First-principles data

KLaTi$_2$O$_6$ [Fm-3m] by PBE → total-energy difference E − E(ordered Amm2) 56.21 meV atom⁻¹
BaSrZr$_2$O$_6$ [Fm-3m] by r2SCAN+rVV10 (remark: doubtful: it includes the strain energy of another functional's geometry) → total-energy difference E − E(ordered Amm2) 2.655 meV atom⁻¹
In4Al2B2Sb3As5 [C2] by r2SCAN → total-energy difference E − E(ordered Amm2) -3.926 meV atom⁻¹